Calculated properties

At the HSE06 hybrid DFT level, a vacancy–Al defect pair (VGa–AlGa) in GaN (charge 0, spin 3/2, about Cs symmetry, nucleus: Al with 4 N at 1.87 to 1.91 Å, part of the defect, 4.7 Å from the atom with the most spin) (remark: the isotropic part lacks core polarization) shows an isotropic ²⁷Al hyperfine coupling a of -7.41 MHz and an axial ²⁷Al hyperfine coupling b (A∥ = a + 2b) of 0.37 MHz.